Computed values

Q: What does r²SCAN+rVV10 shifted to the HSE06 gap give for Bi2O2Se (C2/c, no. 15)?
A: The calculated offset of the absorption onset above the band gap is 0.31 eV, the photon energy at which the direct absorption coefficient reaches 10 μm⁻¹ is 2.44 eV, the direct absorption coefficient at 589 nm is 3.4 per μm and the ideal solar cell efficiency η (thickness L = 0.5 μm, direct absorption) is 19.4 %.

Task: estimate the r²SCAN result for Sc4SbAsSe2 (P2/m, no. 10).
Answer: mean interband ε″ (800–2500 nm) 6.0